Within PET-MAD (a learned potential), the Si⁰→Si²⁺→O migration step of N in the Si(111)/SiO2 interface structure (entry 25 of model A, with Si–Si = 2.41 Å and ∠(Si–O–Si) = 136°) is found to have a migration barrier of 4.84 eV.
Within HSE06 (CP2K, on relaxed structures, auxiliary basis: admm-tz2p, force limit: 0.015), Si hopping along O-Si⁴⁺-O in amorphous SiO2, model B (around 110: Si-O-Si 144° and 135°) is found to have a migration barrier of 0.1 eV.
Within HSE06 (VASP, on a learned potential's structure, mesh: 2, spin orbit: False), Sb hopping along Si⁰-Si³⁺-O at a Si(001)/SiO2 interface, model A (entry 1: Si-Si 2.39 Å, Si-O-Si 118°) at -0.5% strain is found to have a migration barrier of 1.26 eV.
Within r²SCAN (VASP, relaxed, arrangements: 3, test path: True), B hopping along Si¹⁺-Si³⁺-O at a Si(001)/SiO2 interface, model A (entry 6: Si-Si 2.38 Å, Si-O-Si 134°) with charge +1 is found to have a migration barrier of 1.22 eV.
Within HSE06 (VASP, on relaxed structures, arrangements: 3, hybrid on mesh: True), the silicon jump along the NH-Si⁴⁺-O linkage in model A of the interface between (001) silicon and SiO2 (NH in place of one oxygen atom, around site 28, Si-O-Si bond angles of 148° and 148°) is found to have a migration barrier of 0.73 eV.
Within HSE06 (VASP, on relaxed structures, force limit: 0.02, hybrid on mesh: True), arsenic diffusion via the Si²⁺–O–Si⁴⁺ bridge (across site 32, ∠Si–O–Si = 157°) in Si(110)/SiO2 interface model A is found to have a migration barrier of 1.39 eV.
Si hopping along CH2(for O)-Si⁴⁺-O at a Si(001)/SiO2 interface, model A (around 7: Si-O-Si 131° and 134°) was studied in r²SCAN (CP2K, on a learned potential's structure), where its migration barrier equals 0.99 eV.
Within r²SCAN (CP2K, relaxed, spin orbit: False), P hopping along Se(for Si⁰)-Si¹⁺-O at a Si(110)/SiO2 interface, model A (entry 27: Si-Si 2.33 Å, Si-O-Si 143°) at -1.2% strain is found to have a migration barrier of 1.57 eV.
Within r²SCAN (VASP, relaxed, arrangements: 3, test path: True), the C hop via Si³⁺-O-Si⁴⁺ at the Si(110)–SiO2 interface (model A, crossing site 1, ∠Si-O-Si = 125°, ε = -0.1%) is found to have a migration barrier of 1.80 eV.
Li hopping along O-Si⁴⁺-O at a Si(001)/SiO2 interface, model B (around 28: Si-O-Si 153° and 134°) with charge +1 was studied in HSE06, where its migration barrier equals 0.62 eV.
the O→Si⁴⁺→O hop of F around site 33 in a-SiO2 model E (net charge -1, Si-O-Si bond angles of 121° and 164°) was studied in HSE06, where its migration barrier equals 2.36 eV.
Within r²SCAN (CP2K, relaxed, arrangements: 3, force limit: 0.015, spin orbit: False), As migration along Se-Si¹⁺-O with Se on the Si⁰ site at the Si(110)/SiO2 interface under -1.2% strain (model A, entry 27, Si-Si bond length 2.33 Å, Si-O-Si angle 143°) is found to have a migration barrier of 1.98 eV.
Ge migration along Si³⁺-O-Si⁴⁺ at the Si(001)/SiO2 interface (model A, across site 1, Si-O-Si angle 118°) was studied in HSE06 (VASP, on relaxed structures, arrangements: 3, test path: True), where its migration barrier equals 0.46 eV.
Within r²SCAN (VASP, on a learned potential's structure), the S jump along Si(0)-Si(2+)-O in model A of the SiO2/Si(001) interface (entry 52, Si-Si bond length 2.40 Å, Si-O-Si bond angle 148°) at an applied strain of -1.5% is found to have a migration barrier of 3.27 eV.
Within HSE06 (VASP, on relaxed structures, test path: True), the carbon jump from one O-site NH to another via Si⁴⁺, around site 4 (Si-O-Si bond angles 126° and 162°) in model A of the Si(001)/SiO2 interface strained by -3.0% is found to have a migration barrier of 2.96 eV.
H hopping along Si⁰-Si²⁺-O at a Si(001)/SiO2 interface, model B (entry 20: Si-Si 2.36 Å, Si-O-Si 142°) was studied in HSE06 (CP2K, on relaxed structures), where its migration barrier equals 1.28 eV.
Within HSE06, Se hopping along Ge(for Si⁰)-Si²⁺-O at a Si(111)/SiO2 interface, model C (entry 45: Si-Si 2.42 Å, Si-O-Si 139°) is found to have a migration barrier of 3.35 eV.
Within r²SCAN (VASP, on a learned potential's structure), S hopping along Si⁴⁺-N(for O)-Si⁴⁺ in amorphous SiO2, model B (across 1: Si-O-Si 114°) at -2.1% strain is found to have a migration barrier of 0.62 eV.
Within HSE06 (VASP, on relaxed structures, force limit: 0.02, spin orbit: False), P migration along the O–Ge–O path (Ge substituting for Si⁴⁺) at the Si(001)/SiO2 interface (model A, around site 28, Si–O–Si angles of 148° and 148°) is found to have a migration barrier of 1.61 eV.
the O jump along Si(0)-Si(2+)-O in model B of the SiO2/Si(001) interface (entry 35, Si-Si bond length 2.42 Å, Si-O-Si bond angle 145°) with a net charge of +1 was studied in r²SCAN (VASP, on a learned potential's structure, mesh: 2), where its migration barrier equals 6.32 eV.
Within HSE06 (VASP, on relaxed structures, repeats: 1x2x1, spin orbit: False), gallium migrating through the Si⁰-Si³⁺-O linkage (entry 2, Si-Si distance 2.27 Å, Si-O-Si bond angle 124°) of a rough SiO2/Si(001) interface with total charge +1 is found to have a migration barrier of 1.70 eV.
Within HSE06 (CP2K, on a learned potential's structure, mesh: 2, spin orbit: False), the silicon atom jump along the Si⁰–Ge–O pathway, where germanium replaces Si³⁺, in model A of the Si(001)–SiO2 interface (entry 1, with Si–Si length 2.39 Å and Si–O–Si bond angle 118°) is found to have a migration barrier of 0.88 eV.
the Te jump between two O neighbors of Si⁴⁺ in Si(001)/SiO2 interface model A (site 21, Si-O-Si bond angles of 144° and 139°) was studied in HSE06, where its migration barrier equals 1.26 eV.
a single Ge diffusion step at +4.0% strain across the O–C–O unit, with C in place of Si(IV), at the SiO2-on-Si(110) boundary (structural model A, around site 12, 131° and 129° Si–O–Si bridges) was studied in r²SCAN (VASP, relaxed, force limit: 0.015, mesh: 1, spin orbit: False), where its migration barrier equals 2.26 eV.